Computed values

When CoGeSe (space group P21) is calculated with r2SCAN meta-GGA, the number of 4s electrons per germanium atom in filled states is 1.6, the centre of gravity of the occupied Ge 4s states with respect to the top of the valence band is -8.02 eV, the number of 4p electrons per germanium atom in filled states is 2.6, the centre of gravity of the occupied Ge 4p states with respect to the top of the valence band is -3.15 eV, the number of 3d electrons per cobalt atom in filled states is 7.9 and the centre of gravity of the occupied Co 3d states with respect to the top of the valence band is -1.72 eV.

When RbNaMo3O10 (space group Pnma, orthorhombic) is calculated with r2SCAN meta-GGA, the ⟨q_Bader⟩(Rb) is 0.92 e, the ⟨q_Bader⟩(Na) is 0.90 e, the ⟨q_Bader⟩(Mo) is 2.79 e and the ⟨q_Bader⟩(O) is -1.02 e.

When KNOF2 (space group Pnma, orthorhombic) is calculated with r2SCAN meta-GGA, the NN N–O separation is 1.11 Å, the NN N–F separation is 1.95 Å and the NN K–F separation is 2.64 Å.

We ran r2SCAN meta-GGA on NbRuRhSn (space group I-4m2, tetragonal) and found that its volume is 16.1 Å³ per atom.

We ran HSE06 hybrid DFT on CeMgPd2As2 (space group P-3m1) and found that its computed E_gap is 0.00 eV.

When Li3Ni5OF11 (space group P1, triclinic) is calculated with r2SCAN+U, the magnetization M is 0.30 μ_B/atom.

We ran r2SCAN meta-GGA on MgZr2Ni9 (space group P4/mmm) and found that its color coordinate L* is 83, its CIE a* is 3, its b* is 2 and its metric chroma C*ab is 3.

We ran r2SCAN meta-GGA on Y5Al (space group C2/m, monoclinic) and found that its NN Y–Al separation is 3.08 Å and its dNN(Y–Y) is 3.38 Å.

When Fr2TeS2 (space group Cmc2_1, orthorhombic) is calculated with r2SCAN+rVV10, the me* is 0.62 m_0.

When Fe3Al2Si3 (space group P-1, triclinic) is calculated with r2SCAN meta-GGA, the number of 3d electrons per iron atom in filled states is 7.2, the centre of gravity of the occupied Fe 3d states with respect to the top of the valence band is -2.07 eV, the number of 3p electrons per aluminum atom in filled states is 2.1, the centre of gravity of the occupied Al 3p states with respect to the top of the valence band is -4.89 eV, the number of 3p electrons per silicon atom in filled states is 2.8 and the centre of gravity of the occupied Si 3p states with respect to the top of the valence band is -4.75 eV.

When CdNpTiO6 (space group P-31c) is calculated with r2SCAN meta-GGA, the magnetic polarization J is 0.099 T.

We ran r2SCAN+rVV10 on MgPu2I6 (space group C2/m, monoclinic) and found that its NN Mg–I separation is 2.93 Å and its NN Pu–I separation is 3.14 Å.

We ran r2SCAN meta-GGA on LaMnInS3 (space group Pnma, orthorhombic) and found that its average spin moment ms per Mn site including the moments it induces is 4.89 Bohr magnetons.

When Bi2Cu2HfO4Se2 (space group I4/mmm, tetragonal) is calculated with r2SCAN shifted to the HSE06 gap, the computed excess of the optical onset over the energy gap is 0.39 eV, the photon energy at which the direct absorption coefficient reaches 10 μm⁻¹ is 2.26 eV, the direct contribution to the absorption coefficient at 589 nm is 7.3 per μm and the ideal solar cell efficiency for a 0.5 μm thick absorber with direct absorption only is 20.4 %.

We ran r2SCAN meta-GGA on TiNiRhPd (space group Pmmm, orthorhombic) and found that its average QTAIM atomic volume of Ti is 9.1 Å^3, its average QTAIM atomic volume of Ni is 12.0 Å^3, its average QTAIM atomic volume of Rh is 16.5 Å^3 and its average QTAIM atomic volume of Pd is 16.1 Å^3.

We ran r2SCAN meta-GGA on PdAlIrO6 (space group P-31c, trigonal) and found that its magnitude of the spin contribution to the iridium magnetic moment in the presence of SOC is 0.57 Bohr magnetons, its magnitude of the spin contribution to the oxygen magnetic moment in the presence of SOC is 0.12 Bohr magnetons and its total spin magnetization with SOC is 1.58 μB per formula unit.

When ZnIn2Ga3 (space group Cm, monoclinic) is calculated with r2SCAN meta-GGA, the electric field gradient Vzz at Zn is -2.76 ×10²¹ V/m², the zinc electric field gradient (EFG) asymmetry parameter is 0.30, the magnitude of CQ(Zn) is 8.14 MHz and the max. NQR freq. (Zn) is 2.40 MHz.

When Hf2NbRh (space group P4/mmm, tetragonal) is calculated with r2SCAN meta-GGA, the electronic density of states at the Fermi level N(EF) is 0.87 per eV per atom.

We ran r2SCAN+SOC on CsAlCr2O8 (space group C2/m) and found that its VB spin splitting is 0.00 meV, its spin-splitting coefficient αVB is 0.00 eV Å, its spin-splitting energy ΔE (CB) is 0.00 meV and its coefficient α of the linear-in-k spin splitting in the conduction band is 0.00 eV Å.

We ran r2SCAN meta-GGA on YPtIn6 (space group P4/mmm, tetragonal) and found that its electronic density of states at the Fermi level N(EF) is 0.22 per eV per atom.

When RbYGeS3 (space group P2_1/m, monoclinic) is calculated with r2SCAN+rVV10, the me* is 0.52 m_0.

When PbAmI4 (space group C2/m, monoclinic) is calculated with r2SCAN+rVV10, the computed E_gap is 0.82 eV.

When CrTi2Te4 (space group C2/m, monoclinic) is calculated with r2SCAN meta-GGA, the shear modulus is 33.1 GPa, the elastic modulus (E) is 81.9 GPa, the Poisson's ratio (μ) is 0.24, the D_calc is 6.16 g/cc, the bulk modulus (K) is 51.8 GPa and the universal anisotropy is 0.10.

We ran r2SCAN meta-GGA on BaBiGaO4 (space group P2_1/m, monoclinic) and found that its E(VB) − E(VB−1) is 0.00 eV.